First-principles data

## AlIn2MgSr (I-4m2, tetragonal)
r²SCAN results
real permittivity ε′ at 633 nm: 1.7
imaginary part of the dielectric function at 633 nm: 32

## LaMgPtAl (Amm2)
r²SCAN results
V/N: 22 Å^3/atom

## GaAuYCa (P4mm, tetragonal)
r²SCAN results
remark: metallic, and in good metals electrons carry most of the heat
Pugh's ratio B/G: 1.86
vl: 3.83 km s⁻¹
transverse sound velocity: 2.14 km s⁻¹
Debye velocity: 2.38 km s⁻¹
θD: 248 K
amorphous limit of the lattice thermal conductivity: 0.55 W/m-K

## Ca2FeAl2Si3O12(OH) (P21/m)
r2SCAN+U results
elastic stiffness C11: 200 GPa
elastic stiffness C12: 89.2 GPa
elastic stiffness C13: 57.4 GPa
elastic stiffness C22: 258 GPa
elastic stiffness C23: 60.4 GPa
elastic stiffness C33: 221 GPa

## ScYS3 (Pnma, orthorhombic)
r²SCAN results
electron effective mass along the c axis: 0.93 m_e
conduction-band effective mass along b: 1.4 m_e
a-axis electron effective mass: 2.4 m_e

## MnGe2F6 (C2/c)
r2SCAN+U results
magnetic moment: 0.6 Bohr magnetons per atom

## Be2Si2As3P (C2, monoclinic)
r²SCAN results
elastic stiffness C44: 80.8 GPa
elastic stiffness C55: 61.5 GPa
elastic stiffness C66: 81.2 GPa
elastic stiffness C15: -14.9 GPa
elastic stiffness C25: 0.8 GPa
elastic stiffness C35: 15.1 GPa

## K2S3 (dipotassium trisulfide) (Cmc21, orthorhombic)
r2SCAN+rVV10 results
convex hull distance ΔE_hull: 0.0 meV per atom
cohesive energy of the solid: 3.19 eV per atom
mass per unit volume: 2.20 g/cm^3
experiment: density 2.12 g/cm³ (directly measured, not X-ray density)

## HfZr3Ni2 (Fmm2)
r²SCAN results
plasma frequency ωp: 2.73 eV
Fermi-surface rms average of vF: 2.42 ×10⁵ m/s
ρλ: 17.3 ×10⁻¹⁶ Ω m²
ħω_p,min: 2.53 eV
ħω_p (max): 3.05 eV
resistivity scaling figure of merit ρλ for the best axis: 13.9 ×10⁻¹⁶ Ω m²

## Rb2La2PaSe6 (C2/m)
r2SCAN+rVV10 results
Pa 5f orbital occupancy per atom: 1.8
occupied Pa 5f band centre relative to the VBM: -1.02 eV
Se 4p orbital occupancy per atom: 4.7
occupied Se 4p band centre relative to the VBM: -2.87 eV

## Zr5ScC6 (C2/m, monoclinic)
r²SCAN results
hyperbolic spectral bandwidth Δ(ħω): 0.00 eV
average interband ε₂ between 800 and 2500 nm: 25

## Bi2Sc4SbSe (P2/m, monoclinic)
r2SCAN+rVV10 results
resistivity × MFP, worst axis: 26.6 ×10⁻¹⁶ Ω m²